| formula | functional | remark | specific resistance [fΩ m²] | mean electron reflection probability (incident from the (-1 5 -4) grain) [%] | mean electron reflection probability (incident from the (-1 2 -1) grain) [%] | Landauer conductance per area [×10¹⁵ S/m²] |
|---|---|---|---|---|---|---|
| fcc Rh bicrystal boundary of asymmetric tilt type, 19.1° about [111], plane pair (-1 5 -4)/(-1 2 -1) | LAK + Landauer transport | the same calculation in r2SCAN missed its lab check; a form of nearly equal energy has another resistance | 0.367 | 46.0 | 46.2 | 1.255 |